DFT results

- CsPbBr3 in Cmcm, (100) surface, 8.9 Å film: HISS+SOC ionization potential (IP) 6.3 eV [measured: CsPbBr3 (Pnma): ionisation energy = 5.91 eV (film, UPS)]
- Sc4AsTe3 in Cmmm, orthorhombic, Sb-on-As substitution (Sb(As)), substituted fraction x = 1/4: r2SCAN electronic density of states near the Fermi level (within about 0.4 eV) 0.596 states/eV per atom
- Ta4CuGa in P4/mcc, tetragonal, Nb-on-Ta substitution (Nb(Ta)), substituted fraction x = 1/16: r2SCAN electronic density of states near the Fermi level (within about 0.4 eV) 0.696 states/eV per atom
- NbTi2TeSe5 in Cm, monoclinic: rVV10 formation energy from the elements -0.9 eV atom⁻¹